Rb3ClBr2 (P-3m1) was studied in PBEsol, where its lowest optical phonon frequency at Γ (imaginary shown as negative) equals 47.17 cm⁻¹, its average high-frequency dielectric constant equals 2.529, its isotropically averaged refractive index n(λ → ∞) equals 1.590 and its extraordinary minus ordinary refractive index equals -0.001. Within HSE06, La4As2SSe2 (C2/m) (-2% [010] uniaxial strain) is found to have a computed bandgap energy of 0.00 eV.